compound & symmetry & theory & D_calc [g/cm3] & cohesive energy per atom [eV atom⁻¹] \\
\hline
Mg3HfO5 (magnesium hafnium oxide) & Pc & DFT (r2SCAN) & 5.79 & 6.05 \\